{"compound": "Ag2CuAl6", "space_group": "P-3m1, #164", "method": "PET-OMAD-S (machine-learned potential)", "bulk modulus [GPa]": 88}
{"compound": "SnSiO4", "space_group": "Cmmm, #65", "method": "DFT (r2SCAN)", "bulk modulus [GPa]": 260}
{"compound": "Rb2PbCd2Se4", "space_group": "C2/m, #12", "method": "PET-OMat-S+D3(BJ) (machine-learned potential)", "bulk modulus [GPa]": 26}
{"compound": "Sc3AuIn2", "space_group": "P4/mmm, #123", "method": "PET-OMat-S (machine-learned potential)", "bulk modulus [GPa]": 73}
{"compound": "Ca4SeSF4", "space_group": "Cmmm, #65", "method": "PBE0", "bulk modulus [GPa]": 65}
{"compound": "CsRbLi2Se2", "space_group": "P4mm, #99", "method": "hybrid DFT (HSE06)", "bulk modulus [GPa]": 19}
{"compound": "Zn2Ge", "space_group": "Fm-3m, #225", "method": "DFT (LDA)", "bulk modulus [GPa]": 80}
{"compound": "MgZn4SeTe4", "space_group": "Imm2, #44", "method": "DFT (PBEsol)", "bulk modulus [GPa]": 49}
{"compound": "Hf5TiS6", "space_group": "P-62m, #189", "method": "hybrid DFT (HSE06)", "bulk modulus [GPa]": 160}
{"compound": "Na6AsPS8", "space_group": "Pm, #6", "method": "PET-MAD-S 1.6 (machine-learned potential)", "bulk modulus [GPa]": 26}
{"compound": "Li2ZnSiSe2S2", "space_group": "C2, #5", "method": "hybrid DFT (HSE06)", "bulk modulus [GPa]": 43}
{"compound": "V3Mo5", "space_group": "Im-3m, #229", "method": "DFT (r2SCAN)", "bulk modulus [GPa]": 248}
{"compound": "PdNiCuAl", "space_group": "I-4m2, #119", "method": "DFT (PBEsol)", "bulk modulus [GPa]": 184}
{"compound": "W6MoSn", "space_group": "Pm-3, #200", "method": "DFT (PBEsol)", "bulk modulus [GPa]": 279}
{"compound": "Y2CuIn", "space_group": "Fm-3m, #225", "method": "DFT (LDA)", "bulk modulus [GPa]": 77}
{"compound": "MgBe4SSe4", "space_group": "I-4m2, #119", "method": "PET-MAD-S 1.6 (machine-learned potential)", "bulk modulus [GPa]": 72}
{"compound": "Cd2Hg2SeTe3", "space_group": "Pmm2, #25", "method": "N12", "bulk modulus [GPa]": 40}
{"compound": "Rb4ClBr3", "space_group": "Pm-3m, #221", "method": "DFT (PBEsol)", "bulk modulus [GPa]": 14}
{"compound": "In2GaSb3", "space_group": "Imm2, #44", "method": "DFT (PBEsol)", "bulk modulus [GPa]": 45}
{"compound": "La3As2Sb", "space_group": "P-3m1, #164", "method": "hybrid DFT (HSE06)", "bulk modulus [GPa]": 65}
{"compound": "Si3GeN4", "space_group": "Pm, #6", "method": "DFT (PBEsol)", "bulk modulus [GPa]": 124}
{"compound": "YZrSnC", "space_group": "P-6m2", "method": "DFT (PBEsol)", "bulk modulus [GPa]": 110}
{"compound": "MgSc2InN", "space_group": "P4/mmm, #123", "method": "DFT (PBEsol)", "bulk modulus [GPa]": 103}
{"compound": "Al2SiTe", "space_group": "I-42d, #122", "method": "DFT (LDA)", "bulk modulus [GPa]": 59}
{"compound": "Cd4ZnTe5", "space_group": "I-4m2", "method": "Stillinger-Weber (force field)", "bulk modulus [GPa]": 45}
{"compound": "Mg2CoZn2Cu", "space_group": "C2/m, #12", "method": "hybrid DFT (HSE06)", "bulk modulus [GPa]": 92}
{"compound": "CaNiAuSi2", "space_group": "I-4m2, #119", "method": "DFT (PBEsol)", "bulk modulus [GPa]": 113}
{"compound": "CrZrAs2", "space_group": "P-3m1, #164", "method": "DFT (PBEsol)", "bulk modulus [GPa]": 121}
{"compound": "Zr2RuHg", "space_group": "P4/mmm", "method": "PET-MAD-S 1.6 (machine-learned potential)", "bulk modulus [GPa]": 118}
{"compound": "Al5PSb4", "space_group": "Imm2", "method": "DFT (PBEsol)", "bulk modulus [GPa]": 58}
{"compound": "Ti2MoCu", "space_group": "Fm-3m, #225", "method": "DFT (PBEsol)", "bulk modulus [GPa]": 169}
{"compound": "TiPdIn", "space_group": "P63/mmc", "method": "MACE-MPA-0 (machine-learned potential)", "bulk modulus [GPa]": 110}